KLi2UCl6 (space group #15) by r²SCAN+U → net magnetic moment μ 0.30 μ_B/atom
K2Cu3MgF12 (space group #166) by r²SCAN → net magnetic moment μ 0.08 μ_B/atom
TlAgNpCl6 (space group #163) by r²SCAN+U → net magnetic moment μ 0.33 μ_B/atom
Ba2Sr6In (space group #6) by r²SCAN → net magnetic moment μ 0.00 μ_B/atom
La5Ag2C2 (space group #55) by r²SCAN → net magnetic moment μ 0.10 μ_B/atom
Sc7NCl12 (space group #148) by r²SCAN → net magnetic moment μ 0.00 μ_B/atom
Ce4Sb3 (space group #220) by r²SCAN+rVV10 → net magnetic moment μ 0.99 μ_B/atom
Na3GaCr3O8 (space group #166) by r²SCAN+U → net magnetic moment μ 0.53 μ_B/atom
Ba4AmIr3O12 (space group #12) by r²SCAN → net magnetic moment μ 0.00 μ_B/atom
Tl3NpSb3Se8 (space group R-3m) by r²SCAN+rVV10 → net magnetic moment μ 0.00 μ_B/atom
YScAs (space group #139) by r²SCAN → net magnetic moment μ 0.43 μ_B/atom
Rb3Cu2HgF9 (space group #164) by r²SCAN → net magnetic moment μ 0.13 μ_B/atom
Ba8Pd2Ag (space group C2/m) by r²SCAN → net magnetic moment μ 0.06 μ_B/atom
LiTl2MnCl5 (space group #36) by r²SCAN+U+rVV10 → net magnetic moment μ 0.00 μ_B/atom
V6O7F5 (space group #1) by r²SCAN+U → net magnetic moment μ 0.61 μ_B/atom
CuCoPu2O8 (space group Cmmm) by r²SCAN+U → net magnetic moment μ 0.00 μ_B/atom
Ti4V3Mo4 (space group #12) by r²SCAN → net magnetic moment μ 0.00 μ_B/atom
MnPtF6 (space group R-3) by r²SCAN+U → net magnetic moment μ 0.00 μ_B/atom
Nb2Co21B6 (space group #225) by r²SCAN → net magnetic moment μ 0.86 μ_B/atom
EuZnAsF (space group #129) by r²SCAN → net magnetic moment μ 0.00 μ_B/atom
Na3PaU2Te6 (space group #12) by r²SCAN+rVV10 → net magnetic moment μ 0.00 μ_B/atom
NpBrCl2 (space group #9) by r²SCAN+U → net magnetic moment μ 1.00 μ_B/atom
BaMgF6 (space group C2/m) by r²SCAN → net magnetic moment μ 0.25 μ_B/atom
Ti2Sn(PO4)3 (space group #167) by r²SCAN+U → net magnetic moment μ 0.06 μ_B/atom
cotunnite-type MnF2 by r²SCAN+U → net magnetic moment μ 0.00 μ_B/atom
Rb2U3IrO12 (space group R-3m) by r²SCAN → net magnetic moment μ 0.00 μ_B/atom
Na2InVF8 (space group #65) by r²SCAN+U → net magnetic moment μ 0.17 μ_B/atom
HfTiNb (space group #12) by r²SCAN → net magnetic moment μ 0.00 μ_B/atom
LuCu2O4 (space group #15) by r²SCAN → net magnetic moment μ 0.00 μ_B/atom
Zr2CrAl3 (space group #194) by r²SCAN → net magnetic moment μ 0.40 μ_B/atom
Rb2LiCrS4 (space group Fddd) by r²SCAN+rVV10 → net magnetic moment μ 0.12 μ_B/atom
Ra2AcUO6 (space group Fm-3m) by r²SCAN+U → net magnetic moment μ 0.00 μ_B/atom